DFT results

We ran rev-vdW-DF2 with HSE06 band edges on As-site S in cubic GaAs (Δμ<sub>i</sub> = 0 for all elements, relative to the elemental phases) (remark: not checked against measurements) and found that its formation energy with Fermi level in mid gap is -0.25 eV and its most stable charge with Fermi level in mid gap is 1 e.